| crystal | space group | functional | remark | magnetic moment [Bohr magnetons per atom] |
|---|---|---|---|---|
| orthorhombic Ni4Pd13Sn3 | No. 25 | r²SCAN | the magnetic order is undecided | 0.18 |